First-principles data

Task: estimate the rev-vdW-DF2 result for the band of the O-H stretch of OH bonded to Hf and Si (one mode per cell) at the reacting site after the step O-H* + Hf(OMe)4 → O-Hf(OMe)3* + MeOH on Q³ α-cristobalite SiO2(101) surface (4.9 SiOH nm⁻²) (cell area 1.6 nm²) (remark: the product may have lower forms).
Answer: mean length of the bonds involved in the stretch 0.980 Å

Task: estimate the DFT-PBEsol result for the band of the Ge-Si stretch of SiH2 bonded to Cl and Ge (mixed with the motion of the slab's own bonds; one mode per cell) at the reacting site after the step SiH2Cl2(g) → SiH2Cl* + Cl* (at two bonded surface atoms (bare Ge and bare Ge)) on otherwise H-covered Si(110) (1.3 nm² cell) (remark: the product may have lower forms).
Answer: mean length of the bonds involved in the stretch 2.393 Å